gaseous GeCl4(NMe3), name: tetrachloro(trimethylamine)germanium by binary-encounter-Bethe (BEB) theory on Hartree-Fock orbitals with an ωB97M-V threshold (remark: not checked against measurements) → electron-impact ionisation rate coefficient for Maxwellian electrons at kT = 2 eV 4e-16 m³/s, electron-impact ionisation rate coefficient for Maxwellian electrons at kT = 3 eV 3.9e-15 m³/s, electron-impact ionisation rate coefficient for Maxwellian electrons at kT = 5 eV 2.9e-14 m³/s, electron-impact ionisation rate coefficient for Maxwellian electrons at kT = 10 eV 1.6e-13 m³/s
bare C54-phase TiSi2(001), HfCl4 adsorbed on a full inhibitor layer of pyridine (bound by pyridine → C5H4N* + H*; 3.8 per nm²), less one molecule per cell,, 1.57 nm² cell by rev-vdW-DF2//r²SCAN+rVV10 (remark: not checked against measurements; the slab has a lower form) → molecular E_ads, negative for exothermic adsorption -0.93 eV
gaseous Mg(NEt2)(OH), name: (diethylamido)(hydroxo)magnesium by r²SCAN-D4//ωB97X-D3(BJ) (remark: not checked against measurements) → IP_vert 7.19 eV, adiabatic ionization potential 6.97 eV, adiabatic electron affinity 0.39 eV, anion VDE 1.11 eV
reaction Ir(acac)(CO)* → Ir(acac)* + CO* on Al/Ir-terminated IrAl(110), acac: acetylacetonate by r²SCAN+rVV10//rev-vdW-DF2 (remark: the same calculation in rev-vdW-DF2 missed its lab check; the barrier may be far too high, as the path may not begin at the reactant's lowest pose) → activation energy from the adsorbed reactant 0.84 eV
InGaZnO4 (amorphous), O atom (bonded to 1 In, 1 Ga and 1 Zn; 2.98 Å from the defect) at an O vacancy (charge 0; the missing O was bonded to 2 In, 1 Ga and 1 Zn; nearest metals Ga at 1.4 Å, In at 2.0 Å, Zn at 2.5 Å, In at 2.7 Å and Zn at 3.2 Å) by HSE06 on r²SCAN geometries (remark: such values missed their lab check; a learned potential made the glass) → C_Q(¹⁷O) 5.75 MHz
amorphous SiO2 with 4.1×10¹⁴ OH/cm², reaction O-H* + SiMe2(NMe2)2 → O-SiMe2(NMe2)* + HNMe2 (SiMe2(NMe2)2 = bis(dimethylamino)dimethylsilane), 1.45 nm² cell, gas at 10 Pa by transition-state theory on ωB97M-V//r²SCAN+rVV10 (remark: r2SCAN+rVV10 missed its lab check on sticking probabilities; one patch of a glass that a learned potential made; the slab has a lower form) → log10 of the net turnover frequency in s⁻¹ at 150 °C, neglecting competing reactions 3.4, log10 of the net turnover frequency in s⁻¹ at 250 °C, neglecting competing reactions 1.9, log10 of the net turnover frequency in s⁻¹ at 350 °C, neglecting competing reactions 0.8, log10 of the net turnover frequency in s⁻¹ at 450 °C, neglecting competing reactions 0.1
amorphous In-Ga-Zn oxide (In:Ga:Zn = 1:2:1), Ga atom (bonded to 5 O; 2.98 Å from the defect) at interstitial H (charge -1; as a hydroxyl; nearest metals Zn at 2.3 Å, Ga at 2.4 Å, Zn at 2.9 Å, In at 2.9 Å and Ga at 3.0 Å) by HSE06 on r²SCAN geometries (remark: such values missed their lab check; a learned potential made the glass; metals trap two of the electrons, and in HSE06 such forms are almost never as stable as charge +1; includes a lasting rearrangement of the glass) → NQCC C_Q for Ga-71 -12.1 MHz
4H-silicon carbide in P6_3mc, substitutional P impurity at the Si site adjacent to a C interstitial, 4H polytype, charge 0, spin 1/2, on the hexagonal site of Si, about Cs symmetry, nucleus: C with 1 P at 1.80 Å and 3 Si at 1.88 to 1.93 Å, 2.84 Å from the atom with the most spin, mean of 2 alike by r²SCAN on HSE06 geometries (remark: in a test radical the isotropic part was over 25% off the all-electron value) → isotropic HFCC for ¹³C 34.3 MHz, dipolar part of the ¹³C hyperfine interaction, (A∥ − A_iso)/2 3.10 MHz